Computed values

[vdW-DF3-opt2] NbW5 intermetallic (space group C2/m): computed electronic band gap = 0.00 eV
[AM05] Mg2Zn2S2SeTe (space group Pmm2), superlattice period 1 + 1: computed electronic band gap = 1.10 eV
[DFT-HSE06] PdAuSn8 intermetallic (space group C222), superlattice period 1 + 1: computed electronic band gap = 0.00 eV
[DFT-HSE06] Zr6Ge2N (space group P-31m): computed electronic band gap = 0.00 eV
[DFT-HSE06] SrZrN2 (strontium zirconium nitride) (space group R-3m): computed electronic band gap = 1.15 eV
[DFT-HSE06] Pt10SnPb (space group Pmmm), 1 + 1 superlattice: computed electronic band gap = 0.00 eV
[LDA (VWN)] Nb3S (space group Pm-3n): computed electronic band gap = 0.00 eV
[DFT (LDA)] La2S3 (lanthanum sulfide) (space group P21/m): computed electronic band gap = 0.83 eV [measured: La2S3 (phase not stated): band gap = 2.91 eV]